First-principles data

GaN(10-10) (clean surface), N atom (bonded to 2 C, and to Ga of the surface) of intact adsorbed pyridine, coverage 1.01 per nm² by r²SCAN on r²SCAN+rVV10 geometries (remark: less sure, as electrons probably drifted into a level that the hole pulls down) -> Bader charge of N with the core hole (hole charge included) -1.23 e, Bader electron gain ΔN of the adsorbate in response to core ionization (overestimates the transferred charge) 0.25